According to r2SCAN, LaYMg<sub>2</sub> (space group P4/mmm, tetragonal) has a wavelength of the dip in R(λ) of 500 nm and a dip reflectivity R<sub>dip</sub> of 52 %.
At the r2SCAN level, SrZnSi<sub>2</sub> (space group Cmcm, orthorhombic) shows a wavelength of the dip in R(λ) of 460 nm and a dip reflectivity R<sub>dip</sub> of 43 %.
According to r2SCAN, Sc<sub>4</sub>ZrN<sub>4</sub> (space group I4/m, tetragonal) has a wavelength of the dip in R(λ) of 460 nm and a dip reflectivity R<sub>dip</sub> of 19 %.
According to r2SCAN+rVV10, Ca<sub>3</sub>BiTe<sub>4</sub> (space group I4/mmm, tetragonal) has a wavelength of the dip in R(λ) of 590 nm and a dip reflectivity R<sub>dip</sub> of 11 %.